1. m-Hf0.5Zr0.5O2 (-111) slab in vacuum (P21/c, 6 cation layers), Hf and Zr in alternate planes, bare, doped with 1 Ge for Hf per 44 Å² cell, dopants in the second cation layer: r²SCAN+rVV10 (remark: not checked against measurements) ⟨ECoN⟩ of Ge 5.5, average Ge bond length 1.920 Å, mean QTAIM charge of Ge 2.49 e, average change in bond vectors far from the dopants 0.03 Å
2. a free-standing (100) film of 6 cation layers cut from polar orthorhombic (Pca21) ZrO2, polar axis c, 1×2 cell, bare, doped with 1 Ge for Zr per 51 Å² cell, dopants in the outermost cation layer: r²SCAN+rVV10 (remark: not checked against measurements) ⟨ECoN⟩ of Ge 4.0, average Ge bond length 1.797 Å, mean QTAIM charge of Ge 2.39 e, average change in bond vectors far from the dopants 0.01 Å